First-principles data

formula; space group; case; theory; crystal density [g/cm^3]; average nearest-neighbor distance ⟨dNN⟩ [Å]; lattice parameter c [Å]; shortest O–X distance (X any atom) [Å]; measured
O; #63; input structure in space group P1̄; rVV10; 2.263; 1.226; 3.088; 1.226; O2 (solid): density = 1.512 g/cm³ (30 K)